First-principles data

## amorphous GaZnO_x (Ga/Zn = 5/1), Ga atom (neighbours O at 1.82, 1.84, 1.86 and 1.87 Å; nearest metal Zn at 2.76 Å; 3.96 Å from the defect) at an O vacancy (charge +2; the missing O was bonded to 2 Ga and 1 Zn; nearest metals Zn at 2.2 Å, Ga at 2.4 Å, Ga at 2.9 Å, Zn at 3.3 Å and Ga at 3.3 Å)
LAK ΔSCF on r2SCAN geometries results
remark: not checked against measurements; a learned potential made the glass; includes a lasting rearrangement of the glass; without the cell's charged background, about 0.2 eV higher per unit of positive charge
Ga 2p core-level shift (CLS) from the mean Ga binding energy in the pristine film: 0.28 eV

## cubic BAs (F-43m), held under 4 GPa hydrostatic compression
r²SCAN results
a: 4.743 Å
measured: BAs (zincblende, F-43m) at ambient pressure: a = 4.776 Å (298 K)

## bare AlN(10-10), surface N atom (bonded to 3 Al, and to Al of the adsorbate; level with the adsorbate-free surface's top heavy atom) beside reacted AlMe2(OiPr) (split into C4H10AlO (on Al and N) and CH3 (on Al)), coverage 0.59 per nm²
HSE06 ΔSCF on r2SCAN+rVV10 geometries results
remark: its lab check passed, but had no case like this; other products may be lower
binding energy E_b of the nitrogen 1s level with respect to the vacuum level of the surface without adsorbates (calibrated to one measured line): 401.08 eV
N 1s binding energy shift relative to the substrate peak: -0.04 eV

## Zr-doped PbTiO3 perovskite (2 Zr replacing Ti per 8 f.u.), one special quasirandom structure relaxed to zero stress, space group P4mm, pseudocubic a ≤ b ≤ c
LDA results
remark: not checked against measurements; functionals give different forms of the perovskite cell; the cell is polar, so this may be a frozen ferroelectric's response; includes local shifts around the defects
point-charge polarization with formal ionic charges: 58.5 μC cm⁻²

## zircon (ZrSiO4), vacancy–F defect pair (V(O)–F(O)), charge -2, spin 1/2, about Cs symmetry, nucleus: Zr with 7 O at 2.23 to 2.79 Å and 1 Si at 2.52 Å, with the most spin
HSE results
remark: hardly checked against measurements for such a metal; the orbital term is left out, and may be large; the isotropic part lacks core polarization
b(⁹¹Zr) (axial hf coupling, A∥ = a + 2b): 16.8 MHz

## ferroelectric orthorhombic (Pca2_1) Hf0.5Zr0.5O2(001) sandwiched between RuAl(110) electrodes under short-circuit conditions, 8 cation planes thick, ordered alloy, CsCl-type RuAl strained to fit the film, abrupt single-domain model, polarization counted from cubic fluorite, with 1/2 O removed and 1/2 N added for each outermost cation at its top interface, polarized toward the top interface
RPBE on r2SCAN+rVV10 geometries results
remark: not checked against measurements; includes any change in the interface's reconstruction
energy change from the stoichiometric interface (relative to O2 and N2 at 0 K, uncorrected): 2.34 eV per O replaced

## wurtzite GaN (P63mc), F–Sn defect pair (F(i)–Sn(Ga)), charge +1, spin 1/2, about C1 symmetry, nucleus: N with 3 Ga at 1.89 to 1.95 Å and 1 F at 2.16 Å, with the most spin
r2SCAN on HSE06 geometries results
¹⁴N nuclear quadrupole coupling constant: 3.86 MHz
local spin population from Voronoi analysis: 0.791 electrons

## HfHCpCl2 adsorbed on Hf/N-terminated HfN(100)
rev-vdW-DF2 results
maximum Hf–Cl bond distance in the adsorbate: 2.63 Å
Hf-H bond length of the adsorbed species: 1.96 Å